First-principles data

RPBE//r2SCAN+rVV10 predicts that the etch step (*N)2(*NH)SiF + HF(g) → (*N)(*NH)SiF2 + *NH (HF breaking the Si-N back bond (to *N)) on a-Si3N4 with coverages of 4.3 nm⁻² for F and 4.3 nm⁻² for NH (at the Si that starts bonded to F at 1.59, N at 1.69, N at 1.80 and N at 1.84 Å, whose 1.80 Å bond breaks, 1.16 nm² cell) (remark: r2SCAN+rVV10 missed its lab check on barriers; a ligand bridges two atoms, which the equation doesn't show; its edge-sharing tetrahedra may be unusually reactive; one patch of a glass that a learned potential made; one site of one small amorphous model; the surface is metastable, as it has a lower form) has a back-reaction barrier of 0.82 eV.
HSE06-D3(BJ)//r2SCAN+rVV10 with a CCSD(T) cluster correction predicts that the reaction O-H* + BCl3 + NH3 → O-BCl2* + NH3·HCl (first ligand exchange) on α-cristobalite SiO2(101) with a single-silanol density of 4.9 nm⁻² (1.63 nm² cell) (remark: r2SCAN+rVV10 missed its lab check on barriers; a higher saddle may lie on the way; the saddle covers only a later part of the step; the saddle covers only part of the step) has a ΔE‡_rev (adsorbed products → TS) of 0.01 eV.